## wurtzite GaN (P63mc), Co on Ga's site, charge +1, spin 5/2, about C3v symmetry, nucleus: Ga with 4 N at 1.93 to 1.99 Å, 3.19 Å from the atom with the most spin, mean of 3 alike
r2SCAN on HSE06 geometries results
quadrupole coupling eQVzz/h of ⁶⁹Ga: 14.2 MHz
net spin on the atom (in its Voronoi cell): 0.011 electrons